When a Ga atom (bonded to 6 O; 3.49 Å from the defect) at an O vacancy holding one H (charge -1; as H on metal; the missing O was bonded to 1 In and 2 Ga; nearest metals In at 1.8 Å, Ga at 2.0 Å, Ga at 2.2 Å, Ga at 3.3 Å and Ga at 3.5 Å) in amorphous In-Ga oxide (In:Ga = 1:5) is calculated with LAK on r²SCAN geometries (remark: such values missed their lab check; a learned potential made the glass; metals trap two of the electrons, and in HSE06 such forms are almost never as stable as charge +1), the quadrupole interaction constant C_Q of the ⁷¹Ga nucleus is -29.2 MHz. When a Ga atom (bonded to 4 O at 1.82 to 1.87 Å) in amorphous In-Ga oxide (In:Ga = 1:2) (defect-free, quenched sample 4) is calculated with DFT-r2SCAN (remark: such values missed their lab check; a learned potential made the glass), the quadrupole interaction constant C_Q of the ⁷¹Ga nucleus is -19.0 MHz and the EFG tensor asymmetry is 0.88. When a Ga atom (neighbours O at 1.81, 1.84 and 1.90 Å; H at 1.59 Å; nearest metal Zn at 2.95 Å; 1.59 Å from the defect) at an O vacancy holding one H (charge -1; as H on metal; the missing O was bonded to 2 In and 1 Ga; nearest metals In at 1.8 Å, In at 1.8 Å, Ga at 2.1 Å, In at 3.1 Å and Ga at 3.2 Å) in amorphous In-Ga-Zn oxide (In:Ga:Zn = 4:2:3) is calculated with DFT-r2SCAN (remark: such values missed their lab check; a learned potential made the glass; it may ionize in a larger cell; metals trap two of the electrons, and in HSE06 such forms are almost never as stable as charge +1), the quadrupole interaction constant C_Q of the ⁷¹Ga nucleus is 30.2 MHz and the EFG tensor asymmetry is 0.43. We ran LAK on r²SCAN geometries on a Ga atom (bonded to 4 O and 1 H; to 5 O without the defect; 1.77 Å from the defect) at an O vacancy holding two H (charge 0; as two H on metals; the missing O was bonded to 2 Ga and 2 Zn; nearest metals Zn at 1.7 Å, Ga at 2.0 Å, Ga at 2.2 Å, Zn at 2.4 Å and Zn at 3.5 Å) in amorphous Ga-Zn oxide (Ga:Zn = 2:1) (remark: such values missed their lab check; a learned potential made the glass) and found that its quadrupole interaction constant C_Q of the ⁷¹Ga nucleus is 22.4 MHz. When a Ga atom (bonded to 4 O; 2.83 Å from the defect) at an O vacancy (charge 0; the missing O was bonded to 1 In and 2 Ga; nearest metals Ga at 1.8 Å, In at 1.8 Å, Ga at 2.8 Å, Ga at 3.3 Å and Zn at 3.3 Å) in amorphous In-Ga-Zn oxide (In:Ga:Zn = 1:3:2) is calculated with LAK on r²SCAN geometries (remark: such values missed their lab check; a learned potential made the glass), the quadrupole interaction constant C_Q of the ⁷¹Ga nucleus is -13.3 MHz. When a Ga atom (bonded to 4 O; 3.71 Å from the defect) at an O vacancy holding one H (charge -1; as H on metal; the missing O was bonded to 3 Ga; nearest metals Ga at 1.5 Å, Ga at 1.5 Å, Ga at 1.8 Å, Ga at 3.3 Å and Ga at 3.5 Å) in amorphous Ga-Zn oxide (Ga:Zn = 5:1) is calculated with LAK on r²SCAN geometries (remark: such values missed their lab check; a learned potential made the glass; metals trap two of the electrons), the quadrupole interaction constant C_Q of the ⁷¹Ga nucleus is 16.8 MHz. When a Ga atom (with a share of the trapped electrons; neighbours O at 1.87, 1.91 and 1.94 Å; nearest metal Ga at 2.39 Å; 4.64 Å from the defect) at interstitial H (charge -1; as a hydroxyl; nearest metals Ga at 2.3 Å, Zn at 2.5 Å, In at 2.6 Å, Ga at 3.1 Å and In at 3.1 Å) in amorphous indium gallium zinc oxide with an atomic ratio of In:Ga:Zn = 2:3:1 is calculated with LAK on r²SCAN geometries (remark: such values missed their lab check; a learned potential made the glass; metals trap two of the electrons, and in HSE06 such forms are almost never as stable as charge +1; includes a lasting rearrangement of the glass), the quadrupole interaction constant C_Q of the ⁷¹Ga nucleus is -28.5 MHz and the EFG tensor asymmetry is 0.45. We ran DFT-r2SCAN on a Ga atom (with a share of the trapped electrons; neighbours O at 1.89, 1.93 and 1.96 Å; nearest metal Ga at 2.44 Å; 1.55 Å from the defect) at an O vacancy (charge 0; the missing O was bonded to 2 Ga and 1 Zn; nearest metals Ga at 1.6 Å, Ga at 1.9 Å, Zn at 2.6 Å, Ga at 3.0 Å and Ga at 3.1 Å) in amorphous indium gallium zinc oxide with an atomic ratio of In:Ga:Zn = 1:2:1 (remark: such values missed their lab check; a learned potential made the glass; the sign means little, as η is near 1) and found that its quadrupole interaction constant C_Q of the ⁷¹Ga nucleus is -20.6 MHz and its EFG tensor asymmetry is 0.90.